Calculated properties

Task: estimate the DFT (r2SCAN) result for Zr6Sn2Si (P-62m).
Answer: absorption cross section per unit volume of a small sphere in water from 400 to 700 nm 15 μm²/μm³ and absorption cross section per unit volume of a small sphere in water from 700 to 1350 nm 4.1 μm²/μm³

Task: estimate the r2SCAN+rVV10 result for CuInZrTe3 (Cmcm).
Answer: absorption cross section per unit volume of a small sphere in water from 400 to 700 nm 12 μm²/μm³ and absorption cross section per unit volume of a small sphere in water from 700 to 1350 nm 2.6 μm²/μm³

Q: What does DFT (r2SCAN) give for Sr₃Cu₂Si₂ (C2/m)?
A: The absorption cross section per unit volume of a small sphere in water from 400 to 700 nm is 23 μm²/μm³ and the absorption cross section per unit volume of a small sphere in water from 700 to 1350 nm is 8.1 μm²/μm³.

Q: What does DFT (r2SCAN) give for Au₂Sn (I4/mmm)?
A: The absorption cross section per unit volume of a small sphere in water from 400 to 700 nm is 14 μm²/μm³ and the absorption cross section per unit volume of a small sphere in water from 700 to 1350 nm is 3.0 μm²/μm³.

Task: estimate the DFT (r2SCAN) result for Ca₈CuN₂ (C2/m).
Answer: absorption cross section per unit volume of a small sphere in water from 400 to 700 nm 37 μm²/μm³ and absorption cross section per unit volume of a small sphere in water from 700 to 1350 nm 15 μm²/μm³

Q: What does DFT (r2SCAN) give for La2RhAgZn4 (Amm2)?
A: The absorption cross section per unit volume of a small sphere in water from 400 to 700 nm is 18 μm²/μm³ and the absorption cross section per unit volume of a small sphere in water from 700 to 1350 nm is 5.6 μm²/μm³.

Task: estimate the DFT (r2SCAN) result for La₅Ni₂Al₃ (Cmcm).
Answer: absorption cross section per unit volume of a small sphere in water from 400 to 700 nm 17 μm²/μm³ and absorption cross section per unit volume of a small sphere in water from 700 to 1350 nm 4.9 μm²/μm³

Q: What does DFT (r2SCAN) give for La3Cu2Si4 (C2/m)?
A: The absorption cross section per unit volume of a small sphere in water from 400 to 700 nm is 15 μm²/μm³ and the absorption cross section per unit volume of a small sphere in water from 700 to 1350 nm is 5.7 μm²/μm³.

Task: estimate the DFT (r2SCAN) result for Ba2PtGa3 (Fmmm).
Answer: absorption cross section per unit volume of a small sphere in water from 400 to 700 nm 29 μm²/μm³ and absorption cross section per unit volume of a small sphere in water from 700 to 1350 nm 5.4 μm²/μm³

Q: What does DFT (r2SCAN) give for Hf4RhZn3 (P4/mmm)?
A: The absorption cross section per unit volume of a small sphere in water from 400 to 700 nm is 15 μm²/μm³ and the absorption cross section per unit volume of a small sphere in water from 700 to 1350 nm is 4.4 μm²/μm³.

Q: What does r2SCAN+rVV10 give for VSeS (R-3m)?
A: The absorption cross section per unit volume of a small sphere in water from 400 to 700 nm is 16 μm²/μm³ and the absorption cross section per unit volume of a small sphere in water from 700 to 1350 nm is 4.2 μm²/μm³.

Task: estimate the DFT (r2SCAN) result for Mg₂Pt₂Zn₃ (C2/m).
Answer: absorption cross section per unit volume of a small sphere in water from 400 to 700 nm 25 μm²/μm³ and absorption cross section per unit volume of a small sphere in water from 700 to 1350 nm 2.7 μm²/μm³